Relaxed structures from a DFT study of Sb on S's site in Ge4SeS3 (P-1)

They can include metastable forms and reference structures, such as a clean host or a free molecule. Learned potentials proposed many of the starting structures, and made any amorphous part.

A periodic cell (Ge32S23SbSe8, charge +2, atomic moments summing to 0.7 μB), relaxed in r2SCAN+rVV10 with forces of up to 0.11 eV/Å left:
64
Lattice="2.3529 -11.3034 -0.0003 -11.5463 -0.0593 -0.0006 -3.515 2.8268 -10.6645" pbc="T T T"
Ge -1.566 -7.373 -10.322
Ge -6.8 -7.444 -9.44
Ge -8.032 -1.828 -9.382
Ge -2.274 -1.739 -9.376
Ge -11.42 1.004 -9.38
Ge -5.782 1.004 -9.426
Ge -10.047 -4.7 -9.277
Ge -4.44 -4.565 -9.268
S -3.599 -7.903 -9.218
S -13.862 0.655 -9.186
S -9.18 -7.883 -9.092
S -4.645 -2.139 -9.09
S -8.125 0.584 -9.073
S -6.8 -5.021 -9.043
S -10.385 -2.311 -9.043
Sb -12.574 -5.403 -8.634
S -5.175 0.728 -7.076
Se -0.508 -7.452 -7.023
S -9.545 -5.09 -6.953
S -10.928 0.582 -7.001
Se -6.304 -7.82 -6.94
S -4.142 -4.936 -6.87
Se -7.501 -2.164 -6.895
Ge -2.839 1.219 -6.896
Ge -3.8 -7.376 -6.755
Se -1.828 -1.913 -6.847
Ge -9.51 -7.47 -6.728
Ge -10.81 -1.812 -6.682
Ge -5.016 -1.686 -6.715
Ge -8.552 0.953 -6.696
Ge -7.2 -4.688 -6.644
Ge -1.973 -4.327 -6.038
Ge -9.832 -9.618 -4.037
Ge -4.189 -9.515 -3.997
Ge -11.024 -3.939 -3.977
Ge -5.396 -3.879 -3.95
Ge -8.853 -1.18 -4.006
Ge -3.101 -1.008 -3.978
Ge -7.672 -6.808 -3.928
Ge -1.921 -6.706 -3.929
Se -10.94 -6.463 -3.752
Se -6.361 -0.738 -3.756
S -1.807 -9.102 -3.715
Se -5.17 -6.401 -3.7
S -8.673 -3.58 -3.657
S -2.981 -3.432 -3.691
Se -12.113 -0.797 -3.659
S -7.513 -9.225 -3.637
S -4.597 -9.201 -1.607
S 1.046 -9.095 -1.611
S -8.106 -6.398 -1.555
S -2.283 -6.331 -1.562
S 0.033 -3.597 -1.576
S -5.794 -3.53 -1.583
S -9.2 -0.765 -1.596
S -3.529 -0.633 -1.622
Ge -6.962 -9.648 -1.293
Ge -1.395 -9.533 -1.349
Ge -10.503 -6.683 -1.272
Ge -8.167 -3.964 -1.277
Ge -5.891 -1.112 -1.254
Ge -4.686 -6.775 -1.199
Ge -2.353 -3.937 -1.249
Ge -11.51 -1.23 -1.225

A periodic cell (Ge32S23SbSe8, charge -1), relaxed in r2SCAN+rVV10 with forces of up to 0.20 eV/Å left:
64
Lattice="2.3529 -11.3034 -0.0003 -11.5463 -0.0593 -0.0006 -3.515 2.8268 -10.6645" pbc="T T T"
Ge -4.612 -4.56 -9.499
Ge -6.851 -7.436 -9.414
Ge -1.11 -7.375 -9.45
Ge -10.339 -4.649 -9.381
Ge -8.024 -1.805 -9.418
Ge -2.269 -1.753 -9.412
Ge -11.471 1.012 -9.372
Ge -5.648 1.025 -9.353
S -9.223 -7.877 -9.082
S -3.443 -7.856 -9.057
S -10.408 -2.221 -9.084
S -13.86 0.611 -9.073
S -8.051 0.622 -9.078
S -12.738 -5.037 -9.047
S -6.967 -5.033 -9.036
S -4.636 -2.157 -9.02
Se -0.574 -7.774 -6.965
S -9.781 -5.032 -7.009
S -4.01 -5.03 -6.974
S -10.921 0.604 -7.017
S -5.146 0.621 -6.963
Se -6.345 -7.813 -6.926
Se -7.531 -2.158 -6.914
Se -1.766 -2.106 -6.921
Ge -9.626 -7.433 -6.708
Ge -3.823 -7.399 -6.666
Ge -7.409 -4.683 -6.67
Ge -1.667 -4.652 -6.658
Ge -10.801 -1.798 -6.713
Ge -5.008 -1.779 -6.653
Ge -8.549 0.975 -6.717
Ge -2.777 1.013 -6.691
Ge -1.89 -6.769 -4.08
Ge -9.961 -9.503 -3.984
Ge -4.177 -9.54 -4
Ge -7.689 -6.749 -3.975
Ge -11.064 -3.861 -3.991
Ge -5.276 -3.892 -3.978
Ge -8.863 -1.133 -3.972
Ge -3.131 -1.051 -3.985
Se -10.903 -6.392 -3.857
S -1.797 -9.181 -3.765
Se -12.162 -0.711 -3.754
S -7.593 -9.158 -3.679
Se -5.179 -6.416 -3.721
S -8.691 -3.52 -3.661
S -2.924 -3.439 -3.66
Se -6.369 -0.758 -3.725
S -4.673 -9.22 -1.615
S 1.053 -9.065 -1.625
S -8.084 -6.347 -1.607
S -5.754 -3.544 -1.593
S 0.013 -3.414 -1.611
S -9.275 -0.684 -1.608
S -3.508 -0.624 -1.619
Ge -1.331 -9.487 -1.396
Ge 1.011 -6.65 -1.353
Sb -2.191 -6.389 -1.408
Ge -7.032 -9.586 -1.327
Ge -8.148 -3.948 -1.295
Ge -2.384 -3.716 -1.296
Ge -11.628 -1.099 -1.271
Ge -4.822 -6.819 -1.212
Ge -5.838 -1.125 -1.23

A periodic cell (Ge32S23SbSe8, charge +1), relaxed in r2SCAN+rVV10 with forces of up to 0.20 eV/Å left:
64
Lattice="2.3529 -11.3034 -0.0003 -11.5463 -0.0593 -0.0006 -3.515 2.8268 -10.6645" pbc="T T T"
Ge -1.202 -7.33 -9.563
Ge -2.284 -1.745 -9.45
Ge -6.797 -7.576 -9.377
Ge -10.454 -4.592 -9.4
Ge -8.088 -1.796 -9.391
Ge -11.479 0.972 -9.356
Ge -5.703 1.025 -9.389
Ge -4.433 -4.636 -9.315
S -9.189 -7.906 -9.09
S -3.517 -7.829 -9.118
S -6.875 -5.123 -9.05
S -12.899 -4.987 -9.113
S -10.462 -2.192 -9.073
S -4.661 -2.218 -9.114
S -13.878 0.605 -9.095
S -8.101 0.614 -9.073
S -9.845 -5.021 -7.055
Se -0.554 -7.768 -7.037
S -4.06 -5.009 -6.968
S -10.941 0.603 -6.99
S -5.188 0.639 -7.02
Se -6.334 -7.831 -6.872
Se -7.575 -2.163 -6.923
Se -1.813 -2.091 -6.937
Ge -9.599 -7.432 -6.752
Ge -3.829 -7.422 -6.734
Ge -1.679 -4.607 -6.72
Ge -10.844 -1.796 -6.682
Ge -5.043 -1.768 -6.74
Ge -8.559 0.938 -6.685
Ge -2.807 1.008 -6.731
Ge -7.517 -4.661 -6.642
Ge -1.599 -6.882 -4.492
Ge -9.848 -9.507 -3.989
Ge -4.159 -9.48 -3.961
Ge -11.096 -3.892 -3.983
Ge -8.898 -1.118 -3.972
Ge -3.172 -0.908 -4.005
Ge -5.329 -3.841 -3.943
S -1.728 -9.205 -3.846
Se -10.725 -6.422 -3.83
Se -12.166 -0.717 -3.765
Se -6.389 -0.724 -3.755
Ge -7.431 -6.769 -3.749
S -8.743 -3.512 -3.655
S -3.024 -3.291 -3.707
S -7.463 -9.158 -3.605
Se -4.827 -6.297 -3.516
Sb -2.568 -6.251 -1.944
S 1.14 -9.117 -1.623
S -5.808 -3.49 -1.582
S -0.093 -3.463 -1.624
S -9.296 -0.741 -1.597
S -3.546 -0.537 -1.623
Ge -1.291 -9.427 -1.461
S -4.585 -9.334 -1.5
S -8.053 -6.342 -1.477
Ge -2.523 -3.603 -1.359
Ge -10.466 -6.776 -1.319
Ge -8.191 -3.881 -1.278
Ge -11.666 -1.131 -1.283
Ge -5.9 -1.048 -1.251
Ge -6.982 -9.665 -1.246
Ge -4.559 -7.157 -0.404

A periodic cell (Ge32S23SbSe8, charge +3), relaxed in r2SCAN+rVV10 with forces of up to 0.12 eV/Å left:
64
Lattice="2.3529 -11.3034 -0.0003 -11.5463 -0.0593 -0.0006 -3.515 2.8268 -10.6645" pbc="T T T"
Ge -1.085 -7.439 -9.547
Ge -2.324 -1.706 -9.477
Ge -6.726 -7.659 -9.378
Ge -4.388 -4.583 -9.372
Ge -8.091 -1.747 -9.39
Ge -5.711 1.021 -9.365
Ge -10.307 -4.49 -9.324
Ge -11.492 0.932 -9.34
S -9.128 -7.946 -9.087
S -3.427 -7.816 -9.101
S -6.781 -5.134 -9.066
S -12.596 -5.042 -9.141
S -4.663 -2.209 -9.095
S -13.91 0.622 -9.059
S -10.453 -2.183 -9.036
S -8.133 0.643 -9.042
S -9.734 -5.09 -7.114
S -3.937 -5.006 -7.053
Se -0.476 -7.825 -6.954
Se -1.805 -2.121 -6.965
S -10.968 0.615 -6.958
S -5.21 0.645 -6.995
Se -6.298 -7.805 -6.872
Se -7.574 -2.14 -6.932
Ge -9.485 -7.52 -6.751
Ge -3.792 -7.405 -6.742
Ge -1.579 -4.606 -6.725
Ge -5.057 -1.753 -6.696
Ge -2.821 0.937 -6.675
Ge -7.431 -4.615 -6.609
Ge -10.87 -1.771 -6.597
Ge -8.578 0.95 -6.641
Ge -1.557 -6.972 -4.594
Ge -9.836 -9.496 -3.958
Ge -4.131 -9.474 -3.964
Ge -11.174 -3.876 -3.953
Ge -5.403 -3.753 -3.977
Ge -8.922 -1.103 -3.955
Ge -3.178 -0.894 -4.006
S -1.698 -9.221 -3.813
Ge -7.526 -6.773 -3.793
Se -12.18 -0.713 -3.766
Se -10.852 -6.385 -3.698
Se -4.967 -6.246 -3.672
S -8.797 -3.516 -3.675
S -3.072 -3.284 -3.729
Se -6.404 -0.695 -3.72
S -7.454 -9.163 -3.585
Sb -2.827 -6.254 -2.077
S 1.205 -9.13 -1.57
S -5.843 -3.48 -1.606
S -0.193 -3.468 -1.612
S -9.336 -0.754 -1.572
S -3.524 -0.542 -1.62
S -4.643 -9.349 -1.452
S -8.017 -6.322 -1.5
Ge -1.222 -9.43 -1.404
Ge -2.625 -3.635 -1.388
Ge -8.228 -3.866 -1.313
Ge -0.175 -1.065 -1.278
Ge -7.028 -9.683 -1.245
Ge -10.374 -6.799 -1.172
Ge -5.889 -1.057 -1.229
Ge -4.551 -7.331 -0.274

A periodic cell (Ge32S23SbSe8, atomic moments summing to 0.6 μB), relaxed in r2SCAN+rVV10:
64
Lattice="2.3529 -11.3034 -0.0003 -11.5463 -0.0593 -0.0006 -3.515 2.8268 -10.6645" pbc="T T T"
Ge -1.122 -7.369 -9.467
Ge -6.822 -7.44 -9.41
Ge -10.344 -4.646 -9.367
Ge -8.038 -1.798 -9.426
Ge -2.258 -1.773 -9.418
Ge -11.458 0.991 -9.368
Ge -5.679 1.037 -9.357
Ge -4.526 -4.624 -9.298
S -9.193 -7.882 -9.099
S -3.462 -7.829 -9.057
S -10.416 -2.223 -9.079
S -13.854 0.585 -9.079
S -8.072 0.629 -9.08
S -12.753 -5.032 -9.038
S -6.924 -5.028 -9.027
S -4.633 -2.198 -9.044
Se -0.548 -7.793 -6.992
S -9.789 -5.042 -7.003
S -10.926 0.6 -7.008
S -5.166 0.642 -6.979
Se -6.334 -7.812 -6.908
S -4.023 -5.014 -6.93
Se -7.547 -2.147 -6.921
Se -1.766 -2.12 -6.913
Ge -9.597 -7.451 -6.737
Ge -3.83 -7.413 -6.685
Ge -7.428 -4.669 -6.662
Ge -1.651 -4.644 -6.666
Ge -10.795 -1.802 -6.706
Ge -5.036 -1.761 -6.672
Ge -8.551 0.964 -6.71
Ge -2.782 0.995 -6.706
Ge -1.799 -6.834 -4.213
Ge -9.942 -9.507 -3.992
Ge -4.181 -9.536 -4.023
Ge -11.081 -3.852 -3.994
Ge -8.874 -1.118 -3.981
Ge -3.125 -1.058 -3.97
Ge -7.672 -6.742 -3.949
Se -10.876 -6.398 -3.867
Ge -5.306 -3.864 -3.929
S -1.774 -9.207 -3.822
S -7.582 -9.148 -3.669
Se -5.166 -6.383 -3.657
S -8.713 -3.509 -3.664
Se -12.159 -0.715 -3.747
Se -6.372 -0.746 -3.742
S -2.946 -3.445 -3.622
S -4.659 -9.228 -1.628
S 1.055 -9.07 -1.622
Sb -2.221 -6.372 -1.565
S -8.131 -6.335 -1.587
S -5.792 -3.513 -1.575
S 0.016 -3.415 -1.613
S -9.267 -0.687 -1.609
S -3.52 -0.6 -1.607
Ge -1.326 -9.458 -1.445
Ge 0.978 -6.669 -1.369
Ge -7.019 -9.595 -1.316
Ge -8.188 -3.925 -1.295
Ge -2.37 -3.698 -1.262
Ge -11.619 -1.096 -1.264
Ge -4.826 -6.851 -1.154
Ge -5.862 -1.084 -1.237

A periodic cell (Ge32S23SbSe8, charge +2, atomic moments summing to 0.7 μB), relaxed in r2SCAN+rVV10:
64
Lattice="2.3529 -11.3034 -0.0003 -11.5463 -0.0593 -0.0006 -3.515 2.8268 -10.6645" pbc="T T T"
Ge -1.14 -7.386 -9.545
Ge -2.301 -1.732 -9.454
Ge -6.747 -7.626 -9.371
Ge -10.374 -4.551 -9.363
Ge -8.096 -1.774 -9.386
Ge -5.71 1.024 -9.379
Ge -4.387 -4.612 -9.336
Ge -11.474 0.947 -9.338
S -9.145 -7.929 -9.081
S -3.47 -7.823 -9.106
S -6.804 -5.133 -9.055
S -12.743 -5.024 -9.118
S -4.659 -2.22 -9.097
S -13.885 0.606 -9.074
S -8.12 0.63 -9.056
S -10.459 -2.196 -9.049
S -9.778 -5.069 -7.089
Se -0.501 -7.805 -6.994
S -3.991 -5.007 -7.001
S -10.953 0.598 -6.966
S -5.197 0.643 -7.01
Se -6.306 -7.82 -6.865
Se -7.567 -2.155 -6.927
Se -1.802 -2.112 -6.944
Ge -9.527 -7.486 -6.744
Ge -3.801 -7.415 -6.732
Ge -1.622 -4.612 -6.711
Ge -5.048 -1.755 -6.712
Ge -8.565 0.937 -6.661
Ge -2.81 0.963 -6.702
Ge -7.463 -4.641 -6.63
Ge -10.851 -1.796 -6.634
Ge -1.568 -6.935 -4.547
Ge -9.842 -9.506 -3.972
Ge -11.137 -3.883 -3.958
Ge -5.374 -3.792 -3.958
Ge -8.917 -1.108 -3.952
Ge -3.179 -0.895 -4.001
Ge -4.153 -9.472 -3.949
S -1.718 -9.217 -3.822
Ge -7.475 -6.774 -3.769
Se -10.779 -6.402 -3.769
Se -12.174 -0.72 -3.764
S -8.773 -3.511 -3.655
S -3.055 -3.281 -3.719
Se -6.4 -0.707 -3.735
S -7.456 -9.166 -3.59
Se -4.897 -6.27 -3.603
Sb -2.695 -6.241 -2.028
S 1.18 -9.13 -1.595
S -5.827 -3.486 -1.59
S -0.151 -3.47 -1.611
S -9.323 -0.741 -1.575
S -3.536 -0.537 -1.613
S -4.614 -9.335 -1.469
S -8.032 -6.33 -1.487
Ge -1.249 -9.428 -1.426
Ge -2.588 -3.609 -1.373
Ge -8.211 -3.873 -1.29
Ge -0.157 -1.071 -1.277
Ge -7.006 -9.666 -1.24
Ge -10.416 -6.792 -1.241
Ge -5.897 -1.052 -1.238
Ge -4.537 -7.243 -0.323

A periodic cell (Ge32S23SbSe8, charge +3), relaxed in r2SCAN+rVV10:
64
Lattice="2.3529 -11.3034 -0.0003 -11.5463 -0.0593 -0.0006 -3.515 2.8268 -10.6645" pbc="T T T"
Ge -6.852 -7.475 -9.456
Ge -1.147 -7.313 -9.523
Ge -2.279 -1.71 -9.433
Ge -11.49 1.082 -9.378
S -6.797 -4.997 -9.284
Ge -4.331 -4.67 -9.254
Ge -10.3 -4.541 -9.264
Ge -8.118 -1.759 -9.301
Ge -5.693 0.992 -9.345
S -3.47 -7.868 -9.162
S -9.247 -7.787 -9.092
S -12.725 -4.974 -9.056
S -4.626 -2.262 -9.109
S -8.091 0.647 -9.067
S -13.885 0.659 -9.1
S -10.49 -2.129 -9.007
Se -0.542 -7.8 -6.96
S -5.144 0.597 -7.027
S -10.992 0.711 -7.013
Se -6.374 -7.662 -6.947
S -4.012 -5.052 -6.913
S -9.865 -4.983 -6.902
Se -1.805 -2.112 -6.919
Se -7.568 -2.033 -6.856
Ge -3.861 -7.471 -6.797
Ge -9.545 -7.39 -6.711
Ge -1.635 -4.624 -6.686
Ge -5.022 -1.814 -6.746
Ge -10.854 -1.687 -6.654
Ge -2.757 0.945 -6.736
Ge -8.631 1.082 -6.68
Ge -7.749 -4.398 -5.951
Ge -1.673 -7.042 -4.698
Ge -3.939 -9.618 -4.076
Ge -5.251 -3.924 -4.117
Ge -3.005 -1.184 -4.092
Ge -9.875 -9.455 -3.996
Ge -7.716 -6.745 -3.996
Ge -11.328 -3.786 -4.002
Ge -8.805 -0.943 -4.001
S -1.549 -9.328 -3.788
S -2.877 -3.635 -3.752
S -8.858 -3.41 -3.777
Se -12.063 -0.667 -3.789
S -7.487 -9.104 -3.694
Se -11.052 -6.303 -3.741
Se -6.256 -0.812 -3.709
Se -5.22 -6.4 -3.623
S -4.394 -9.291 -1.662
S -5.862 -3.603 -1.706
S 1.208 -9.04 -1.58
S -8.277 -6.231 -1.64
S -0.121 -3.305 -1.604
S -3.277 -0.982 -1.623
S -9.181 -0.55 -1.617
Ge -1.11 -9.599 -1.401
Ge -8.305 -3.837 -1.407
Ge -6.895 -9.445 -1.346
Ge -2.526 -3.396 -1.346
Ge -11.563 -0.951 -1.292
Ge 0.901 -6.655 -1.245
Ge -5.689 -1.141 -1.192
Sb -3.037 -7.255 -1.069
Ge -5.503 -6.033 -1.09

A periodic cell (Ge32S23SbSe8, charge +3), relaxed in r2SCAN+rVV10:
64
Lattice="2.3529 -11.3034 -0.0003 -11.5463 -0.0593 -0.0006 -3.515 2.8268 -10.6645" pbc="T T T"
Ge -1.121 -7.458 -9.72
Ge -6.871 -7.405 -9.459
Ge -10.208 -4.643 -9.352
Ge -8.043 -1.777 -9.445
Ge -2.274 -1.763 -9.426
Ge -11.433 0.948 -9.402
Ge -5.747 0.906 -9.446
Ge -4.508 -4.636 -9.313
S -3.467 -7.908 -9.207
S -12.646 -5.086 -9.18
S -9.216 -7.91 -9.145
S -6.895 -4.981 -9.14
S -10.414 -2.257 -9.085
S -4.645 -2.242 -9.142
S -13.86 0.571 -9.139
S -8.134 0.648 -9.092
Se -0.492 -7.851 -7.117
S -5.192 0.627 -7.09
Se -6.393 -7.797 -6.961
S -9.756 -5.1 -7.032
S -4.019 -5.016 -6.987
S -10.957 0.588 -7.036
Se -7.562 -2.148 -6.947
Se -1.782 -2.098 -6.944
Ge -9.499 -7.507 -6.789
Ge -3.926 -7.415 -6.811
Ge -1.675 -4.573 -6.767
Ge -5.063 -1.771 -6.757
Ge -2.819 0.899 -6.783
Ge -7.383 -4.662 -6.734
Ge -10.786 -1.806 -6.713
Ge -8.579 0.946 -6.723
Ge -1.677 -6.896 -5.066
Ge -5.422 -3.774 -4.071
Ge -7.662 -6.816 -4.041
Ge -11.134 -3.829 -4.011
Ge -8.851 -1.128 -3.996
Ge -3.131 -0.978 -3.98
Ge -9.934 -9.542 -3.943
Ge -4.324 -9.331 -3.894
S -3.023 -3.404 -3.858
Se -5.159 -6.312 -3.811
Se -12.151 -0.744 -3.778
S -7.556 -9.221 -3.722
S -8.752 -3.564 -3.685
Se -6.347 -0.576 -3.736
Se -11.114 -6.379 -3.623
S -1.951 -8.726 -3.437
Sb -1.57 -6.673 -1.883
S -5.846 -3.451 -1.682
S -0.165 -3.492 -1.661
S -7.821 -6.407 -1.591
Ge -2.539 -3.917 -1.582
S -3.453 -0.819 -1.555
S -9.283 -0.746 -1.624
S 1.257 -9.27 -1.459
S -4.821 -9.049 -1.547
Ge -7.134 -9.66 -1.356
Ge -5.25 -6.686 -1.28
Ge -8.179 -3.932 -1.342
Ge -11.645 -1.15 -1.303
Ge -5.881 -1.062 -1.274
Ge -1.035 -9.839 -0.76
Ge -10.128 -7.041 -0.689

A periodic cell (Ge32S23SbSe8, charge +1), relaxed in r2SCAN+rVV10:
64
Lattice="2.3529 -11.3034 -0.0003 -11.5463 -0.0593 -0.0006 -3.515 2.8268 -10.6645" pbc="T T T"
Ge -1.097 -7.456 -9.461
Ge -6.82 -7.449 -9.442
Ge -10.192 -4.638 -9.373
Ge -8.018 -1.79 -9.422
Ge -2.28 -1.733 -9.369
Ge -11.476 0.976 -9.365
Ge -5.69 0.988 -9.359
Ge -4.499 -4.616 -9.339
S -9.202 -7.894 -9.11
S -3.443 -7.868 -9.094
S -12.615 -5.073 -9.103
S -6.879 -5.021 -9.071
S -10.393 -2.238 -9.062
S -8.084 0.629 -9.074
S -4.625 -2.208 -9.008
S -13.88 0.608 -9.042
S -9.738 -5.088 -7.009
S -3.952 -5.047 -6.968
S -10.941 0.592 -7.009
S -5.177 0.614 -6.972
Se -6.349 -7.81 -6.941
Se -0.539 -7.793 -6.91
Se -7.544 -2.163 -6.912
Se -1.757 -2.132 -6.902
Ge -3.844 -7.45 -6.752
Ge -9.541 -7.486 -6.746
Ge -7.377 -4.675 -6.691
Ge -1.604 -4.64 -6.7
Ge -10.781 -1.806 -6.689
Ge -8.571 0.959 -6.708
Ge -2.805 0.967 -6.658
Ge -5.042 -1.783 -6.635
Ge -1.92 -6.996 -4.509
Ge -4.137 -9.63 -4.087
Ge -5.341 -3.847 -3.969
Ge -8.896 -1.173 -3.974
Ge -3.161 -1.047 -3.984
Ge -9.953 -9.45 -3.91
Ge -7.801 -6.788 -3.915
Ge -11.187 -3.831 -3.898
S -1.755 -9.269 -3.784
Se -5.274 -6.41 -3.836
Se -12.189 -0.665 -3.773
S -7.566 -9.176 -3.681
S -2.966 -3.454 -3.669
Se -6.384 -0.815 -3.733
S -8.784 -3.575 -3.63
Se 0.269 -6.279 -3.347
S -4.622 -9.236 -1.694
S -5.802 -3.552 -1.595
S -0.081 -3.3 -1.567
S -9.294 -0.688 -1.613
S -3.51 -0.656 -1.61
S 1.161 -9.175 -1.509
Ge -4.619 -6.878 -1.485
S -7.968 -6.368 -1.538
Sb -1.931 -6.317 -1.549
Ge -6.99 -9.594 -1.351
Ge -1.265 -9.521 -1.317
Ge -8.182 -3.938 -1.276
Ge -2.443 -3.689 -1.316
Ge -11.671 -0.984 -1.282
Ge -5.856 -1.133 -1.229
Ge -10.211 -6.916 -0.765

A periodic cell (Ge72S53SbSe18, atomic moments summing to 0.6 μB), relaxed in r2SCAN+rVV10:
144
Lattice="6.8548 8.5378 -10.6638 6.9353 8.5062 10.6651 10.3842 -8.4173 -10.6642" pbc="T T T"
Ge 14.569 1.192 -17.366
Ge 16.616 1.751 -14.832
Ge 14.224 -0.927 -14.67
Ge 18.869 4.825 -14.656
Ge 13.089 4.75 -14.583
S 16.64 -0.635 -14.465
Se 14.366 -3.443 -14.414
Se 13.222 2.225 -14.309
S 15.444 5.168 -14.282
S 21.233 5.169 -14.34
S 13.72 -0.651 -12.287
S 18.413 5.165 -12.283
S 11.452 -3.427 -12.249
Sb 16.182 2.206 -12.201
S 10.279 2.251 -12.222
S 12.585 5.082 -12.236
Ge 11.353 -1.019 -11.97
Ge 10.194 4.673 -11.954
Ge 16.023 4.883 -11.925
Ge 12.524 7.508 -11.901
Ge 18.328 7.554 -11.918
Ge 13.562 1.726 -11.805
Ge 10.468 -7.315 -9.464
Ge 12.799 -4.503 -9.377
Ge 9.288 -1.674 -9.405
Ge 15.068 -1.641 -9.408
Ge 8.123 3.962 -9.432
Ge 13.89 4.004 -9.42
Ge 19.659 4.039 -9.426
Ge 10.465 6.785 -9.38
Ge 16.236 6.839 -9.353
Ge 21.995 6.859 -9.368
Ge 11.614 1.129 -9.345
Ge 17.397 1.163 -9.302
S 10.413 -4.909 -9.054
S 12.699 -2.082 -9.078
S 9.209 0.737 -9.053
S 11.52 3.555 -9.086
S 17.288 3.594 -9.055
S 8.075 6.378 -9.095
S 13.846 6.426 -9.071
S 19.608 6.456 -9.056
S 10.37 9.209 -9.118
S 16.128 9.276 -9.076
S 21.899 9.284 -9.071
S 15.003 0.772 -9.009
S 7.559 -4.951 -6.982
S 6.354 0.707 -7.004
S 12.14 0.731 -6.967
S 5.216 6.344 -7.025
S 10.986 6.381 -7.022
S 16.754 6.42 -6.977
Se 7.472 9.213 -6.999
Se 9.788 -2.063 -6.915
Se 15.559 -2.04 -6.931
Se 8.609 3.595 -6.943
Se 14.375 3.631 -6.927
Se 20.161 3.655 -6.945
Se 13.214 9.272 -6.941
Se 18.996 9.31 -6.905
Ge 9.97 9.614 -6.756
Ge 9.922 -4.586 -6.685
Ge 6.512 -1.694 -6.706
Ge 12.298 -1.673 -6.705
Ge 8.723 1.07 -6.693
Ge 14.501 1.109 -6.651
Ge 5.353 3.942 -6.732
Ge 11.119 3.975 -6.722
Ge 16.883 4.02 -6.691
Ge 7.592 6.694 -6.732
Ge 13.356 6.747 -6.708
Ge 19.121 6.778 -6.686
Ge 15.718 9.679 -6.716
Ge 14.232 -0.964 -3.953
Ge 5.05 1.856 -3.969
Ge 10.813 1.916 -3.97
Ge 16.6 1.921 -3.975
Ge 7.249 4.636 -3.951
Ge 18.796 4.676 -3.95
Ge 9.632 7.559 -3.995
Ge 15.396 7.585 -3.968
Ge 11.879 10.329 -3.956
Ge 14.256 13.23 -3.97
Ge 8.424 -0.974 -3.946
Ge 13.03 4.676 -3.941
Ge 17.65 10.353 -3.92
Se 8.691 10.685 -3.878
Se 5.184 -0.67 -3.728
Se 10.947 -0.6 -3.733
Se 16.739 -0.599 -3.734
S 7.413 2.231 -3.663
S 13.181 2.276 -3.653
S 18.963 2.278 -3.666
Se 9.758 5.048 -3.732
Se 15.536 5.06 -3.729
S 11.991 7.922 -3.661
S 17.763 7.94 -3.656
Se 14.391 10.705 -3.743
S 16.623 13.591 -3.652
S 2.279 -0.639 -1.584
S 8.029 -0.554 -1.582
S 13.834 -0.543 -1.587
S 4.56 2.185 -1.605
S 10.32 2.245 -1.602
S 16.1 2.252 -1.607
S 6.842 5.061 -1.595
S 12.623 5.089 -1.576
S 9.087 7.928 -1.631
S 14.9 7.903 -1.602
S 11.457 10.744 -1.594
S 13.754 13.55 -1.608
Ge 6.707 7.528 -1.43
Ge 9.021 10.332 -1.387
Ge 2.176 1.78 -1.308
Ge 7.927 1.85 -1.307
Ge 13.715 1.868 -1.301
Ge 4.488 4.608 -1.254
Ge 12.518 7.508 -1.301
Ge 14.843 10.324 -1.25
Ge 11.364 13.153 -1.312
Ge 10.252 4.653 -1.243
Ge 16.02 4.662 -1.244
Ge 13.699 15.965 -1.247
Ge 5.887 1.124 1.233
Ge 10.435 6.821 1.247
Ge 11.642 1.165 1.264
Ge 8.19 3.955 1.297
Ge 13.959 3.973 1.323
Ge 12.771 9.62 1.298
S 5.809 3.543 1.588
S 11.572 3.579 1.616
S 8.068 6.38 1.573
S 13.853 6.391 1.591
S 10.376 9.232 1.598
S 12.681 12.038 1.566
S 2.958 3.486 3.628
S 8.712 3.548 3.658
Se 10.939 6.429 3.735
S 7.538 9.176 3.712
Ge 7.686 6.764 3.946
Ge 5.321 3.851 3.955
Ge 11.078 3.906 3.983
Ge 9.914 9.547 3.967
Ge 9.614 7.454 6.714
